First-principles data

r2SCAN+rVV10 run on BaLaAlSe4 (P21/m) finished: calculated bandgap = 1.66 eV